Compound & Space group & Functional & Remark & ω$_{max}$(Γ) [cm⁻¹] \\
\hline
CaTl$_2$O$_2$ & R-3m, #166 & r2SCAN+rVV10 & without LO-TO splitting & 458 \\
YbClF & P4/nmm, #129 & r2SCAN & without LO-TO splitting & 334 \\
Sr$_3$Ga$_3$Ge$_2$NbO$_{14}$ & P321, #150 & r2SCAN & without LO-TO splitting & 830 \\
AuSiF$_6$ & P-1, #2 & r2SCAN+rVV10 & without LO-TO splitting & 849 \\
Ta$_2$BaK$_2$O$_7$ & I4/mmm, #139 & r2SCAN & without LO-TO splitting & 818 \\
IrCa$_3$O$_6$ & R-3, #148 & r2SCAN & without LO-TO splitting & 729 \\
Sr2AgBiS4 & P2/m & r2SCAN+rVV10 & has imaginary modes; without LO-TO splitting & 276 \\
In$_3$Se$_4$ & R-3m, #166 & r2SCAN+rVV10 & without LO-TO splitting & 201 \\
W$_2$Cs$_3$Cl$_9$ & P6$_3$/mmc, #194 & r2SCAN+U+rVV10 & without LO-TO splitting & 326 \\
hexagonal MgB$_2$ & - & r2SCAN & without LO-TO splitting & 709 \\
Bi$_4$CaS$_7$ & Cm, #8 & r2SCAN+rVV10 & without LO-TO splitting & 301 \\
CuSrF$_6$ & R-3m, #166 & r2SCAN & has imaginary modes; without LO-TO splitting & 563 \\
Li2RhIn & F-43m & r2SCAN & without LO-TO splitting & 386 \\
CsDyZnSe3 & #63 & r2SCAN+rVV10 & without LO-TO splitting & 235 \\
NdNi2Ge2 & I4/mmm & r2SCAN & without LO-TO splitting & 247 \\
Sc$_{11}$Ge$_{10}$ & I4/mmm, #139 & r2SCAN & without LO-TO splitting & 329 \\
WZr$_3$N$_6$ & Cmc2$_1$, #36 & r2SCAN & without LO-TO splitting & 943 \\
Ca3Al3NbSi2O14 & P321 & r2SCAN & without LO-TO splitting & 998 \\
L11 CuPt & - & r2SCAN & without LO-TO splitting & 240 \\
TiZr$_2$Pb$_3$O$_9$ & Cm, #8 & r2SCAN & without LO-TO splitting & 727 \\
CoIrF6 & #148 & r2SCAN+U & without LO-TO splitting & 622 \\
Tc$_2$SrO$_8$ & R-3, #148 & r2SCAN & without LO-TO splitting & 963 \\
SnY$_2$S$_4$ & C2/m, #12 & r2SCAN+rVV10 & without LO-TO splitting & 297 \\
CsK2Sc(PO4)2 & P-3m1 & r2SCAN & without LO-TO splitting & 1160 \\
TaTiN$_2$ & P4/mmm, #123 & r2SCAN & has imaginary modes; without LO-TO splitting & 532 \\
LaGaBi2 & P6/mmm & r2SCAN+rVV10 & without LO-TO splitting & 256 \\
Cs$_2$LiCoC$_6$N$_6$ & Fm-3m, #225 & r2SCAN & has imaginary modes; without LO-TO splitting & 2224 \\
Cr3Si-type RhNb$_3$ & - & r2SCAN & without LO-TO splitting & 299 \\
ZrPbF$_6$ & Cmme, #67 & r2SCAN & has imaginary modes; without LO-TO splitting & 558 \\
Mg2AuInSe4 & I-42m & r2SCAN+rVV10 & has imaginary modes; without LO-TO splitting & 287 \\
rhombohedral NiLaO$_3$ & - & r2SCAN+U & without LO-TO splitting & 577 \\
monazite lanthanum chromate(V) & - & r2SCAN+U & without LO-TO splitting & 864 \\